Computed values

Within DFT (r2SCAN), Co2BaSi in Pmmn, No. 59 is found to have a magnetic moment of 0.77 μB per atom.
Within DFT (r2SCAN), ZnPdSc2 in Fm-3m, No. 225 (remark: doubtful: differences from other cells or methods may come from unequal k-meshes, smearings or other settings) is found to have a lowest optical phonon at the zone centre (negative if imaginary) of 78.26 cm⁻¹.
Within DFT (r2SCAN), Ba3SiBr2 in Immm (on the lattice of Ba3SiCl2) is found to have a mean distance to the nearest neighbour of 3.245 Å and a mean distance from the Br site to its 6 nearest neighbours of 3.358 Å.
Within DFT (PBEsol), CrTa2Ge3C6 in P3m1, No. 156 is found to have a formation energy of 0.39 eV per atom.
Within HSE06+D3, SbAs3Se6 in P21/m (+1.6% uniaxial strain along [100]) is found to have a calculated band gap of 0.96 eV.
Within hybrid DFT (HSE06), Ir3Hf in Pm-3m, No. 221 is found to have a calculated band gap of 0.00 eV.
K2NiF4-type HfSr2O4 was studied in RPA@r2SCAN, where its formation energy equals -3.46 eV per atom.
CaAlBSnO6 in R3, No. 146 was studied in DFT (r2SCAN) (remark: doubtful: it includes the strain energy of another functional's geometry), where its formation energy equals -2.61 eV per atom.
AuPd2In2 in I4mm was studied in hybrid DFT (HSE06), where its calculated band gap equals 0.00 eV.
BiCrTe2 in R-3m, No. 166 was studied in DFT (PBEsol), where its density of states within about 0.4 eV of the Fermi level equals 0.450 states/eV per atom and its largest spin moment on one atom equals 2.838 μB.
Ba5Se4Te in I4/m, No. 87 (at the lattice parameters of Sr5Se4Te) was studied in DFT (PBEsol), where its elastic constant C33 equals 177.3 GPa, its elastic constant C44 equals 9.34 GPa, its Poisson's ratio (Hill average) equals 0.341, its longitudinal speed of sound in a polycrystal equals 4.227 km/s, its transverse speed of sound in a polycrystal equals 2.077 km/s and its elastic Debye temperature equals 220.7 K.
Within PET-OMat-S (machine-learned potential), Ta2B in I4/mcm (+1.5% uniaxial strain along [100]) is found to have an energy relative to the unstrained cell of 4.025 meV/atom and a uniaxial stress, positive in tension of 6.180 GPa.